Formula & Symmetry & System & Theory & Remark & Result \\
\hline
KBBF (KBe$_{2}$BO$_{3}$F$_{2}$) & - & -0.75% equibiaxial strain in (0001) & LDA & - & hole effective mass (harmonic mean over directions) 2.329 m₀ \\
nickel monosilicide & #216 & - & GGA-PBEsol & - & mean density of states in a window of roughly ±0.2 eV centred on E$_{F}$ 0.473 states/eV per atom; avg. Fermi velocity v$_{F}$ 8.577 10⁵ m/s; energy relative to the Pmmn phase 800.4 meV atom⁻¹ \\
gamma-TiAl & P4/mmm & - & GGA-PBEsol & without LO-TO splitting & maximum zone-center phonon frequency (no LO-TO splitting) 309 cm⁻¹ \\
PtFe$_{6}$Ge$_{2}$O$_{9}$ & #121 & - & PBE+U & - & a-axis lattice constant 7.041 angstrom; cell length c 10.05 angstrom \\